Calculated properties

CuHgSBr (space group Pmma), +3% biaxial strain in the (100) plane, other dimensions held by DFT (PBE) → energy relative to the unstrained cell 9.815 meV/atom, mean in-plane stress, positive in tension 1.994 GPa
Pb2ZrTiO6 (space group Imm2, #44), sheared by +3% between the [010] and [001] axes by PET-OMat-S+D3(BJ) (machine-learned potential) → energy relative to the unstrained cell 1.597 meV/atom, shear stress 1.506 GPa
HfSnGe2O8 (space group Cmm2), +2.4% biaxial strain in the (010) plane by SevenNet-l3i5 (machine-learned potential) → energy relative to the unstrained cell 19.92 meV/atom, mean in-plane stress, positive in tension 11.26 GPa
zinc-blende ZnS (space group F-43m, #216), uniaxial ε_[111] = +1.5%, ε⊥ = 0 by MS2 → energy relative to the unstrained cell 1.724 meV/atom, uniaxial stress, positive in tension 2.085 GPa
Ba2Sr2MoRuO8 (space group Amm2), +1% biaxial strain in the (001) plane by DFT (PBE) → energy relative to the unstrained cell 2.529 meV/atom, mean in-plane stress, positive in tension 2.653 GPa
W2Ag (space group Fmmm, #69), uniaxial ε_[100] = +1.5%, ε⊥ = 0 by EAM (force field) → energy relative to the unstrained cell 4.122 meV/atom, uniaxial stress, positive in tension 5.204 GPa
W4Se5Te3 (space group Cm), +2.4% biaxial strain in the (100) plane by SevenNet-0+D3(BJ) (machine-learned potential) → energy relative to the unstrained cell 13.83 meV/atom, mean in-plane stress, positive in tension 4.108 GPa
CsGaS2-mC16, -1.2% biaxial strain parallel to (001) by DFT-LDA (remark: doubtful: it includes the strain energy of another functional's geometry) → energy relative to the unstrained cell -6.214 meV/atom
TaW3S8 (space group Cm, #8), -2% biaxial strain parallel to (100) by DFT-LDA → energy relative to the unstrained cell 13.65 meV/atom, mean in-plane stress, positive in tension -6.620 GPa
CdZnSSe (space group P3m1, #156), -3% biaxial strain parallel to (0001) by Stillinger-Weber (force field) → energy relative to the unstrained cell 17.93 meV/atom, mean in-plane stress, positive in tension -4.130 GPa
CdZnO2 (space group P3m1, #156), -0.5% biaxial strain parallel to (0001) by DFT (PBEsol) → energy relative to the unstrained cell 0.348 meV/atom, mean in-plane stress, positive in tension -0.673 GPa
LaTaN2F2 (space group Cmc21, #36), sheared by +1.12% between the [001] and [010] axes by DFT (PBE) → energy relative to the unstrained cell 0.238 meV/atom, shear stress 0.447 GPa
NdNiPdAl3 (space group P63/mmc, #194), -1.5% biaxial strain parallel to (0001) by SevenNet-0 (machine-learned potential) → energy relative to the unstrained cell 4.557 meV/atom, mean in-plane stress, positive in tension -2.884 GPa
Hf3Zr3Al6C10 (space group P3m1), +3% biaxial strain in the (11-20) plane by PET-OMAD-S (machine-learned potential) → energy relative to the unstrained cell 25.55 meV/atom, mean in-plane stress, positive in tension 11.05 GPa
YSc4InN6 (space group Cm, #8), sheared by +1.2% between the [010] and [001] axes by PET-OMat-S (machine-learned potential) → energy relative to the unstrained cell 0.698 meV/atom, shear stress 1.501 GPa
rhodochrosite (MnCO3) (space group R-3c, #167), (10-10)-plane biaxial strain: +2%, cell clamped out of plane by MACE-MPA-0 (machine-learned potential) → energy relative to the unstrained cell 5.663 meV/atom, mean in-plane stress, positive in tension 3.935 GPa
delafossite LuAgO2, uniaxial ε_[11-20] = +1.5%, ε⊥ = 0 by DFT (PBEsol) → energy relative to the unstrained cell 1.689 meV/atom, uniaxial stress, positive in tension 2.670 GPa
Ge5SiN8 (space group I-4, #82), -1.2% biaxial strain parallel to (001) by DFT (PBEsol) → energy relative to the unstrained cell 2.509 meV/atom, mean in-plane stress, positive in tension -3.059 GPa
Ba2ZrTiO6 (space group P4/mmm), -1.6% uniaxial strain along [110] by SevenNet-l3i5 (machine-learned potential) → energy relative to the unstrained cell 2.700 meV/atom, uniaxial stress, positive in tension -3.783 GPa
SnSiO4 (space group Pnc2, #30), sheared by +1.12% between the [001] and [010] axes by rigid-ion Morse (force field) → energy relative to the unstrained cell 0.375 meV/atom, shear stress 1.035 GPa
ZrTiO4 (space group Cm), +1.6% uniaxial strain along [010], other dimensions held by rigid-ion Morse (force field) → energy relative to the unstrained cell 3.535 meV/atom, uniaxial stress, positive in tension 5.077 GPa
hexagonal La2O3 (space group P-3m1), -2% biaxial strain in the (0001) plane by PET-MAD-S 1.6+D3(BJ) (machine-learned potential) → energy relative to the unstrained cell 9.870 meV/atom, mean in-plane stress, positive in tension -5.157 GPa
ScCu3Se3 (space group R-3, #148), +3% biaxial strain parallel to (0001) by DFT (r2SCAN) → energy relative to the unstrained cell 12.93 meV/atom, mean in-plane stress, positive in tension 3.673 GPa
Fe3RhN (space group Pm-3m, #221), +1.6% biaxial strain parallel to (111) by DFT (r2SCAN) (remark: doubtful) → energy relative to the unstrained cell -1.190 meV/atom, mean in-plane stress, positive in tension -0.503 GPa